Formula, Symmetry, Theory, Result
Fe2Pd8Te, C2/m, r2SCAN meta-GGA, elastic modulus c44 58.6 GPa; elastic modulus c55 24.2 GPa; elastic modulus c66 55.8 GPa; elastic modulus c15 -16.7 GPa; elastic modulus c25 2.4 GPa; elastic modulus c35 8.2 GPa
Mg3RuO6, R-3, r2SCAN meta-GGA, compression modulus 143 GPa
Na7O2BrCl2, I4/mmm, r2SCAN shifted to the HSE06 gap, n(0) 1.62; ε_inf 2.62; index of refraction n for 589 nm light 1.65; Δn (long-wavelength limit) 0.001; double refraction for 589 nm light 0.001; Abbe's number 24
RbCoTiSe3, P21/m, HSE06 hybrid DFT, theoretical minimum direct band gap 0.94 eV
RbOsH2Cl8, P-1, r2SCAN+rVV10, magnitude of ms(Os) with SOC 1.54 Bohr magnetons
NaMgVCl6, P-31c, r2SCAN+U, EFG tensor eigenvalue Vzz for Cl -8.27 ×10²¹ V/m²; quadrupole asymmetry parameter for chlorine 0.93; absolute value of eQV_zz/h at the chlorine nucleus 16.3 MHz; highest NQR transition frequency for Cl 9.28 MHz
Li2MnSiO4(CO3), P21/m, HSE06 hybrid DFT, theoretical minimum direct band gap 3.55 eV
EuGe2O5, C2/c, r2SCAN meta-GGA, average volume of europium atoms by Bader partitioning 16.9 Å3; average volume of germanium atoms by Bader partitioning 7.2 Å3; average volume of oxygen atoms by Bader partitioning 13.1 Å3
Na3PdRh3O8, R-3m, r2SCAN meta-GGA, electron DOS mass mde 3.6 m_e; effective density of states for electrons at T = 300 K 1.7e+20 per cm³; gap to the next-higher conduction band 0.29 eV; hole effective mass 7.4 m_e; mdh* 16 m_e; NV (300 K) 1.6e+21 per cm³
Ti4PdAl5, P4/mmm, r2SCAN meta-GGA, elastic modulus c11 215 GPa; elastic modulus c12 62.9 GPa; elastic modulus c13 97.5 GPa; elastic modulus c33 161 GPa; elastic modulus c44 119 GPa; elastic modulus c66 53.4 GPa
cobalt hureaulite (Co5(HPO4)2(PO4)2·4H2O), -, r2SCAN+U, occupation n_2p per O atom 5.1; centroid of the occupied O 2p PDOS (E_VBM = 0) -3.83 eV
Ni2TaAl, P63/mmc, r2SCAN meta-GGA, average net Bader charge per Ni atom -1.61 e; average net Bader charge per Ta atom 1.31 e; average net Bader charge per Al atom 1.91 e